Simulation summary

Nb$_{3}$B$_{4}$ (001) on a SnSe (010) [Cmcm] substrate, fit 2 by r2SCAN+rVV10 (remark: this method failed a lab check: work of separation) → work of interfacial separation 2.40 J m-2
TaC (100) on a WC (10$\bar{1}$0) substrate by r2SCAN+rVV10 → work of interfacial separation 2.76 J m-2, minimum distance across the interface d$_{min}$ 1.54 Å, Φ(film) − Φ(substrate) -1.72 eV